Computed values

Q: What does HSE06@PBE give for a Ga substitutional on Li in Li$_{3}$NbS$_{4}$ (space group P$\bar{4}$3m) (x_Ga = 16.7%)?
A: The computed widest gap near the Fermi level is 2.810 eV and the computed gap between filled and empty levels is 2.810 eV.